First-principles data

- c-indium(III) oxide, fluorine substituting for oxygen: DD-RSH-CAM (remark: a further charge may be stable; this method missed its lab check) highest thermodynamically stable charge state 1 e, q$_{min}$ (lowest stable charge state) 0.00 e
- α-quartz silicon dioxide, iron substituting for silicon: r2SCAN with HSE06 band edges (remark: this method missed its lab check) highest thermodynamically stable charge state 1 e, q$_{min}$ (lowest stable charge state) -2 e
- W-substitutional Na in freestanding ML 2H-WS$_{2}$: HSE06 (remark: a charge is only barely stable) q$_{max}$ (stable charge states) 1 e, q$_{min}$ (stable charge states) -2 e
- monoclinic zirconium dioxide in No. 14, ruthenium in an interstitial position: DD-RSH-CAM (remark: a lower state may be missing; the carriers may be the host's own; a charge may not be stable; this method missed its lab check) highest thermodynamically stable charge state 5 e
- HfSiO4 in I41/amd, Nb on Hf's site: DD-RSH-CAM (remark: this method missed its lab check) highest thermodynamically stable charge state 1 e, q$_{min}$ (lowest stable charge state) -1 e
- cubic calcium fluoride, chlorine in an interstitial position: HSE06 (remark: a lower state may be missing; this method missed its lab check) highest thermodynamically stable charge state 1 e, q$_{min}$ (lowest stable charge state) -1 e
- triclinic ordered Hf$_{0.5}$Zr$_{0.5}$O$_{2}$ in No. 2, erbium substituting for hafnium, ordered alloy: r2SCAN with HSE06 band edges (remark: this method missed its lab check) highest thermodynamically stable charge state 1 e, q$_{min}$ (lowest stable charge state) -1 e
- baddeleyite-type hafnia, hydrogen in an interstitial position: HSE06 (remark: a lower state may be missing) highest thermodynamically stable charge state 1 e, q$_{min}$ (lowest stable charge state) -1 e
- InN (indium(III) nitride), hydrogen in an interstitial position: r2SCAN with HSE06 band edges (remark: this method missed its lab check) highest thermodynamically stable charge state 1 e, q$_{min}$ (lowest stable charge state) 0.00 e
- alpha-Ga2O3 in R-3c, Au on Ga's site: DD-RSH-CAM highest thermodynamically stable charge state 2 e, q$_{min}$ (lowest stable charge state) -2 e
- ZnO (zinc(II) oxide), potassium in an interstitial position: r2SCAN with HSE06 band edges (remark: a lower state may be missing) highest thermodynamically stable charge state 1 e, q$_{min}$ (lowest stable charge state) 0.00 e
- GaAs (gallium(III) arsenide), titanium in an interstitial position: DD-RSH-CAM (remark: a lower state may be missing; a further charge may be stable; this method missed its lab check) highest thermodynamically stable charge state 2 e, q$_{min}$ (lowest stable charge state) 0.00 e
- tetragonal ordered Ge$_{0.25}$Si$_{0.75}$ in No. 115, boron substituting for germanium, ordered alloy: HSE06 (remark: this method missed its lab check) highest thermodynamically stable charge state 0.00 e, q$_{min}$ (lowest stable charge state) -1 e
- C-type yttria, carbon substituting for yttrium, 24d site, 6-fold O coordination, mean distance 2.28 Å: HSE06 (remark: this method missed its lab check) highest thermodynamically stable charge state 1 e
- tetragonal BTO, indium substituting for barium: r2SCAN with HSE06 band edges (remark: the perfect host is probably unstable at 0 K; this method missed its lab check) highest thermodynamically stable charge state 1 e, q$_{min}$ (lowest stable charge state) -1 e
- 4H-silicon carbide in No. 186, barium substituting for silicon, site 2a, first coordination shell 4 × C, average site–C distance 1.88 Å: DD-RSH-CAM highest thermodynamically stable charge state 2 e, q$_{min}$ (lowest stable charge state) -2 e
- zinc-blende Ge$_{0.5}$Si$_{0.5}$, hydrogen in an interstitial position: HSE06 highest thermodynamically stable charge state 1 e, q$_{min}$ (lowest stable charge state) -1 e
- tetragonal PTO in No. 99, hafnium substituting for lead: HSE06 (remark: a further charge may be stable) highest thermodynamically stable charge state 2 e, q$_{min}$ (lowest stable charge state) 0.00 e
- α-aluminium fluoride in No. 167, hydrogen in an interstitial position: HSE06 highest thermodynamically stable charge state 1 e, q$_{min}$ (lowest stable charge state) -1 e
- AlAs (aluminum arsenide), phosphorus substituting for aluminum: HSE06 highest thermodynamically stable charge state 2 e, q$_{min}$ (lowest stable charge state) -1 e
- Mo-substitutional Y in freestanding ML 2H-MoS$_{2}$: HSE06 (remark: a further charge may be stable) q$_{max}$ (stable charge states) 0.00 e, q$_{min}$ (stable charge states) -2 e
- alpha-quartz GeO2 in P3121, interstitial Na: r2SCAN with HSE06 band edges (remark: a lower state may be missing; a further charge may be stable) highest thermodynamically stable charge state 1 e, q$_{min}$ (lowest stable charge state) 0.00 e
- rhombohedral yttrium oxyfluoride, hydrogen substituting for oxygen: HSE06 (remark: the carriers may be the host's own; a further charge may be stable; this method missed its lab check) highest thermodynamically stable charge state 1 e, q$_{min}$ (lowest stable charge state) -1 e
- cubic STO in No. 221, aluminum substituting for strontium: r2SCAN with HSE06 band edges (remark: this method missed its lab check) highest thermodynamically stable charge state 1 e, q$_{min}$ (lowest stable charge state) 0.00 e
- anatase titania, chlorine substituting for oxygen: DD-RSH-CAM (remark: a further charge may be stable; this method missed its lab check) highest thermodynamically stable charge state 1 e, q$_{min}$ (lowest stable charge state) 0.00 e
- 2H-tungsten diselenide, tantalum substituting for tungsten: HSE06 (remark: this method missed its lab check) highest thermodynamically stable charge state 0.00 e, q$_{min}$ (lowest stable charge state) -1 e
- rhombohedral Pb$_{2}$ZrTiO$_{6}$ (PZT 50/50) in No. 160, cerium substituting for lead, site 3a, first coordination shell 9 × O, average site–O distance 2.77 Å: DD-RSH-CAM (remark: a further charge may be stable; not checked against measurements) highest thermodynamically stable charge state 2 e, q$_{min}$ (lowest stable charge state) 0.00 e
- ZnSe (zinc(II) selenide), copper substituting for zinc: DD-RSH-CAM (remark: a further charge may be stable; this method missed its lab check) highest thermodynamically stable charge state 0.00 e, q$_{min}$ (lowest stable charge state) -1 e
- wurtzite cadmium sulphide, gallium substituting for cadmium: HSE06 (remark: this method missed its lab check) highest thermodynamically stable charge state 1 e, q$_{min}$ (lowest stable charge state) 0.00 e
- WO3 in P21/c, C on W's site: DD-RSH-CAM highest thermodynamically stable charge state 2 e, q$_{min}$ (lowest stable charge state) -2 e
- GaN (gallium(III) nitride), gold substituting for gallium: DD-RSH-CAM highest thermodynamically stable charge state 1 e, q$_{min}$ (lowest stable charge state) -2 e
- hexagonal lanthana in No. 164, lithium in an interstitial position: HSE06 (remark: a lower state may be missing; the carriers may be the host's own; a further charge may be stable; this method missed its lab check) highest thermodynamically stable charge state 1 e, q$_{min}$ (lowest stable charge state) 0.00 e